DFT results

NbRhPt₃, (001) thin film, ~8 Å slab cut parallel to {110} of the tetragonal parent structure, with Ti occupying the outermost Nb sites / PBEsol / electronic density of states near the Fermi level (within about 0.2 eV) 0.850 states/eV per atom
(110)-oriented WMo₂Ge₄Si₂ surface in No. 42, thickness t = 8.0 Å / r2SCAN / electronic density of states near the Fermi level (within about 0.2 eV) 0.447 states/eV per atom